formula	space group	theory	heat capacity per unit mass at constant volume and 298 K [J/g·K]
Mg2 Mo1 O6 Sc1	P1	r2SCAN+U	0.655
O13 P4 Y2	C222<sub>1</sub>	r2SCAN meta-GGA	0.594
La2 O9 Si3	P6<sub>3</sub>/m	r2SCAN meta-GGA	0.467
Rh1 Sn1 Ti1	Cm	r2SCAN meta-GGA	0.260